WSiC2 in P3m1 | PBEsol | density of states N(E) averaged over approximately EF ± 0.2 eV: 0.394 states/eV per atom
monoclinic GaIn₃Ag₃Sb in No. 6 | LAK | density of states N(E) averaged over approximately EF ± 0.2 eV: 0.316 states/eV per atom
trigonal Re₂SSe₂Te in No. 156 | PBE+D3(BJ) | density of states N(E) averaged over approximately EF ± 0.2 eV: 0.751 states/eV per atom
orthorhombic InRh₂Ge₃ in No. 42 | AM05 | density of states N(E) averaged over approximately EF ± 0.2 eV: 0.431 states/eV per atom
cubic PdMoSi in No. 216 | r2SCAN | density of states N(E) averaged over approximately EF ± 0.2 eV: 0.430 states/eV per atom | Fermi velocity averaged over the Fermi surface: 1.936 10⁵ m/s | spin polarization ratio near the Fermi energy: 91.70 % | maximum spin magnetic moment on a single atom: 1.736 Bohr magnetons
orthorhombic ZnAgPt₂ in No. 47, (100) biaxial strain, ε = -2% | r2SCAN | density of states N(E) averaged over approximately EF ± 0.2 eV: 0.302 states/eV per atom | Fermi velocity averaged over the Fermi surface: 8.724 10⁵ m/s | E(ε) − E(0): 9.342 meV per atom | mean biaxial stress (tension positive): -4.999 GPa
orthorhombic PdAsSe in No. 71, pressurized to 5 GPa | PBE+D3(BJ) | density of states N(E) averaged over approximately EF ± 0.2 eV: 0.511 states/eV per atom
trigonal Al₃NiRhPt in No. 156 | WC | density of states N(E) averaged over approximately EF ± 0.2 eV: 0.511 states/eV per atom